Computed values

Formula & System & Method & Net spin on all the Mg atoms [electrons] & Net spin on all the N atoms [electrons] & Net spin on all the Na atoms [electrons] & Net spin on all the O atoms [electrons] \\
\hline
MgO (magnesium oxide) & Na atom occupying a Mg lattice site next to a N atom occupying an O lattice site (Na$_\text{Mg}$–N$_\text{O}$), charge 0, spin 1, approx. C2v & DD-PBE0 on HSE06 geometries & 0.05 & 1.63 & 0.02 & 0.29 \\